Simulation summary

reaction Ir(EtCp)(chd)* → Ir(cyclo[C(CHCH3)CHCHCHCH])(chd)* + H* on Ir(211) precovered with 1.6 (EtCp) per nm², 1.82 nm² cell, chd: 1,3-cyclohexadiene
functional: rev-vdW-DF2
remark: this method missed its lab check on clean surfaces' barriers; an adsorbate's ring lies on the surface, and has nearly left its metal
Ea from the adsorbed reactant: 0.86 eV